First-principles data

formula; space group; case; method; remark; result
rhombohedral LAO; -; substitutional C impurity at the La site; HSE; "a charge may not be stable; this method missed its lab check"; q_min (lowest stable charge state) -3 e
cubic scandia; -; diffusion of interstitial Pd, path: the lowest for long-range travel, charge 0; GGA-PBEsol; not checked against measurements; activation barrier for hopping 0.67 eV
GaN, layered hexagonal, buckling suppressed by constraint, cation-site dopants Li (8.33%) and Hf (16.7%); -; stress-free, Ga36Hf8Li4N48 SQS supercell, one configuration; LDA; not checked against measurements; "lattice parameter a 3.373 Å; lattice parameter c 4.556 Å"
shorted Hf0.5Zr0.5O2-based FeCAP (Pca21 phase, (111) orientation) with Pt(111) electrodes; -; thickness = 10 cation planes, ordered alloy configuration, misfit strain applied to the fcc Pt electrodes, abrupt interfaces and a single domain assumed, polarization w.r.t. nonpolar cubic fluorite; TASK on r2SCAN+rVV10 geometries; "not checked against measurements; an electrode reconstructed"; Ez in the film (+z along the out-of-plane polarization) -0.2 MV/cm
gaseous MoOI2; -; name: diiodooxomolybdenum; binary-encounter-Bethe (BEB) theory on G0W0 levels//ωB97X-D3(BJ); not checked against measurements; "peak total electron-impact ionisation cross-section 17.0 Å²; E(σ_max) for electron-impact ionization 61 eV"
non-crystalline Ga-Zn oxide of metal composition Ga:Zn = 2:1; -; "Ga atom (bonded to 4 O; 3.23 Å from the defect) at an O vacancy with one H 3.6 Å away (charge -1; as H on metal; the missing O was bonded to 2 Ga and 1 Zn; the metals nearest to the vacant site are Ga at 1.5 Å, Ga at 1.6 Å, Zn at 2.1 Å, Ga at 3.2 Å and Ga at 3.2 Å)"; HSE06 on r2SCAN geometries; "such values missed their lab check; a learned potential made the glass; metals trap two of the electrons; includes a lasting rearrangement of the glass"; ⁷¹Ga C_Q 17.1 MHz
the aqueous cleavage of the Ge-Ge bond of Ge(OGeH3)2(GeH3)-GeH3 (a cluster model of germanium under its native oxide) by OH⁻; -; 3 further explicit waters, etchant at 1 mol/L, associative path; LC-ωPBE-D3(BJ)/SMD//B3LYP-D4; this method missed its lab check; "reactant-complex free energy at 25 °C, referenced to the free reactants 35.6 kJ mol⁻¹; G(TS1) − G(separated reactants) for Ge–O formation at 25 °C 41.1 kJ mol⁻¹; ΔG for forming the first intermediate, an adduct, from the separate reactants at 25 °C 33.2 kJ mol⁻¹; ΔG(TS2, Ge–Ge cleavage) vs. separated reactants at 25 °C 72.3 kJ mol⁻¹; ΔG of the second intermediate vs. separated reactants (bond broken, new group bound to the center, 25 °C) 65.9 kJ mol⁻¹; G(TS3, H transfer) − G(isolated reactants) at 25 °C 81.9 kJ mol⁻¹"
C2H4 on the mixed hafnium/nitrogen-terminated HfN (100) surface; -; -; rev-vdW-DF2; this method missed its lab check; "surface binding energy of the adsorbate, Eb (negative if bound) -0.98 eV; formation energy referenced to gas-phase CH4 and H2 1.37 eV"
perovskite cell of 8 BaTiO3 units with co-substitution of 2 Ba by Ca and 2 Ti by Zr; -; one special quasirandom structure, relaxed to σ = 0, space group Cm, pseudocubic a ≤ b ≤ c, single-domain, T = 0 K, constant strain; LDA; "the same calculation in r2SCAN+rVV10 missed its lab check; functionals disagree over twofold along one direction; the cell is polar, so this may be a frozen ferroelectric's response"; "average static permittivity ⟨εs⟩ 123; static dielectric constant along a 171; static εr along b 171; static dielectric constant along c 27.0"
zeta-niobium(V) oxide; -; substitutional Br impurity at the O site, 4e Wyckoff site, 2 Nb neighbours, mean distance 1.93 Å; HSE; -; "minimum Br–O interatomic distance in charge state +7 1.67 Å; displacement of Br from the lattice site in charge state +7 2.19 Å; minimum Br–Nb interatomic distance in charge state +1 2.55 Å; displacement of Br from the lattice site in charge state +1 0.63 Å; minimum Br–Nb interatomic distance in charge state 0 2.51 Å; displacement of Br from the lattice site in charge state 0 0.68 Å"
molybdenum mononitride; Pnma, no. 62; He at a vacancy trap on the N sublattice, helium with 4 Mo and 3 N in its coordination shell; r²SCAN; rough, from a coarse k-mesh; Ω_rel 3.3 Å³
bare monoclinic ZrO2(-111); -; "C atom (in C12H10Co2O6; bonded to O, C and 2 Co) of reacted dicobalt hexacarbonyl tert-butylacetylene (rearranged), coverage 0.75 per nm²"; HSE06 ΔSCF on r2SCAN+rVV10 geometries; "its lab check passed, but had no case like this; other products may be lower; less sure, as electrons probably drifted into a level that the hole pulls down"; C 1s BE (vs. E_vac of the adsorbate-free surface, one-point calibration to experiment) 291.79 eV
Ge(100)-2×1 saturated with one SH and one H per dimer (SH groups aligned on one side of the row); -; "band of the bend of SH bonded to Ge (the lower in wavenumber of 2 such; one mode per cell) at the reacting site before the step S-H* + HfCl4 → S-HfCl3* + HCl, 1.3 nm² surface cell"; r2SCAN+rVV10; -; "harmonic wavenumber 698 cm^-1; ω_harm (D in place of H) 508 cm^-1"
aluminum antimonide; -; substitutional La impurity at the Al site, q = 0, La displaced into an interstitial–vacancy-like geometry, n_def = 1 × 10²⁰ cm⁻³; r2SCAN + T-matrix and Boltzmann transport; "this method missed its lab check; rough, as an atom is too loosely held to be harmonic"; "lattice thermal conductivity at 300 K with a boundary scattering length of 20 nm 3.59 W/mK; lattice thermal conductivity at 300 K with a boundary scattering length of 100 nm 6.08 W/mK; lattice thermal conductivity at 300 K with a boundary scattering length of 1000 nm 8.61 W/mK"
a shorted capacitor of wurtzite Al0.67Sc0.33N (0001) on Mo(110) and under Al(111); -; 8 cation planes thick, ordered alloy with zigzag chains of the rarer cation, bcc Mo and fcc Al strained to fit the film, abrupt single-domain model, polarized away from the top interface; PBEsol on r2SCAN+rVV10 geometries; "the same calculation in HSE06 missed its lab check; an electrode reconstructed"; "electron Schottky barrier height with polarization pointing away from the interface 0.77 eV; conduction-band offset from the electrode Fermi level (P toward the interface) 1.20 eV; p-type Schottky barrier with polarisation pointing away from the interface 2.14 eV; Φp (P pointing toward the interface) 1.72 eV"
interstitial H in amorphous SnO2; -; 156-atom sample no. 1; HISS; "a learned potential made the glass; not checked against measurements"; "(+1/-1) transition level below the conduction band minimum (most stable site for each charge state, hydride only for charge -1) -0.81 eV; depth of the thermodynamic transition level ε(+1/-1) below the CBM, using the most stable site for each charge -0.23 eV"
ZrSi2; Cmcm; free-standing 0.83 nm diameter [100] nanowire, 12 atoms per repeat, as Zr4Si8; r²SCAN; partly reconstructed from the ideal cut; N(EF) 0.233 states/(eV atom)
monoclinic HfO2; P21/c; Nb on Hf's site next to interstitial H, in its lowest form at each charge; DD-r2SCAN; not checked against measurements; "ε(1+/0) − Ev 4.05 eV; pressure coefficient of the (+1/0) charge transition level with respect to the valence band edge 0 meV/GPa; pressure coefficient of EC − ε(+1/0) 8 meV/GPa"
rutile titania; P42/mnm, no. 136; substitutional Ni impurity at the Ti site, spin magnetic moments of 1 and 0 μB in charge states +1 and 0, respectively; HISS; "one charge is never the lowest (negative U); the spin is unsure; the same atoms are lower as another defect; a lower electronic state was found; depends on the cell's size; such barriers missed their lab check, and real ones can be far lower"; classical electron capture barrier at charge +1 from the configuration coordinate diagram 1.66 eV
NH-terminated TiN(111) (1 ML of NH on the sites of the next N layer); -; "C atom (bonded to 3 F and C; C-F 1.35 to 1.36 Å, C-C 1.49 Å) of intact adsorbed hexafluoroacetylacetone (enol), adsorbate coverage of 1.08 per nm²"; r2SCAN ΔSCF on r2SCAN+rVV10 geometries; "not checked against measurements; an idealized termination; a bond of the surface opens"; "core-level C 1s binding-energy shift (relative to C bonded to 3 F and C in gaseous Hhfac, 1.34, 1.34, 1.34 and 1.52 Å from its heavy neighbours, after adding the adsorbate-free surface's work function) -4.57 eV; initial-state part of the C 1s shift (relative to C bonded to 3 F and C in gaseous Hhfac, 1.34, 1.34, 1.34 and 1.52 Å from its heavy neighbours, after adding the adsorbate-free surface's work function) -2.71 eV; final-state (screening) part of the C 1s shift (relative to C bonded to 3 F and C in gaseous Hhfac, 1.34, 1.34, 1.34 and 1.52 Å from its heavy neighbours, after adding the adsorbate-free surface's work function) -1.86 eV"
Hf2Si2O5N2 (amorphous); -; one H2 molecule, at one cell's bottleneck, in a ring of 1 Hf, 5 Si, 4 N and 2 O atoms, centred 1.98 Å from the nearest atom of the undisturbed glass, closest contact H to O 2.15 Å, at the transition state; r2SCAN+rVV10; a learned potential made the glass; "total Bader charge of the molecule -0.01 e; bond distance within the molecule 0.732 Å; largest shift in position of a host atom 0.26 Å; strain energy of the glass network 0.19 eV"
α-phase Al2O3(0001) surface after hydroxylation, with an areal density of bridging OH of 15.3 nm⁻²; -; reaction Ni(CO)4 → Ni(CO)3* + CO (neutral ligand's displacement), 1.37 nm² supercell; transition-state theory on rev-vdW-DF2//r2SCAN+rVV10; not checked against measurements; "lg(r/s⁻¹) per free surface site, gas → TS, 1 Torr, 100 °C -6.8; lg(r/s⁻¹) per free surface site, gas → TS, 1 Torr, 200 °C -4.8; lg(r/s⁻¹) per free surface site, gas → TS, 1 Torr, 300 °C -3.4; lg(r/s⁻¹) per free surface site, gas → TS, 1 Torr, 400 °C -2.4; log10 k (s⁻¹) for barrier crossing from the adsorbed state, 100 °C 0.4; log10 k (s⁻¹) for barrier crossing from the adsorbed state, 200 °C 3.3"
Mo2C; Pbcn; dissolved Ti, rich limits set by the pure elements or spontaneous vacancies, ignoring other compounds; r²SCAN; this method missed its lab check; "equilibrium activation energy Q for diffusion via Mo vacancies in the Mo-rich limit, measured from its lowest-energy site 5.17 eV; equilibrium activation energy Q for diffusion via Mo vacancies in the C-rich limit, measured from its lowest-energy site 4.92 eV"
Si0.5Ge0.5(100) (2×1), H-capped on every dimer atom, with 0.8 nm⁻² of extra O added; -; recoil ejection of SiHO from the surface, kick along the outward normal to the group SiHO as a whole with ligands that it shared with its neighbours, which has 1 Si-Si, 1 Si-Ge and 1 O-Si bonds to the surface and whose Si lies 1.38 Å below the highest atom, 1.22 nm² cell at 0 K, one trajectory after a recoil of 10.59 eV; r2SCAN molecular dynamics; -; "SiHO restoring force (t = 8.12 fs) 5.23 eV/Å; SiHO restoring force (t = 17.01 fs) 5.15 eV/Å; SiHO restoring force (t = 27.51 fs) 2.96 eV/Å; SiHO restoring force (t = 41.01 fs) 1.38 eV/Å; SiHO restoring force (t = 54.51 fs) 1.40 eV/Å; SiHO restoring force (t = 71.01 fs) 1.24 eV/Å"